Calculated properties

HISS predicts that Bi_{Sb} in magnesium silver antimonide (I-4c2) (substituted fraction x = 1/8) has an average DOS within approximately ±0.4 eV of the Fermi level of 0.035 states/eV per atom.
optPBE-vdW gives the (001) surface of RbMnO4 (Pnma) (11.4 Å film) (remark: doubtful: it includes the strain energy of another functional's geometry) a surface formation energy of 0.24 J/m2.
DFT-HSE06 predicts that a neutral Al vacancy (next to 4 Al, 2 Ir and 6 Pt) in IrPt2Al3 (I4/mmm) (24-atom cell, from the pure elements) (remark: doubtful: it includes the strain energy of another functional's geometry) has a defect formation enthalpy ΔH_f of 1.93 eV.
DFT-PBEsol gives ZrFe4Si2(100) surface (P42/mnm) (t_film = 6.8 Å) a vacuum work function of 4.74 eV.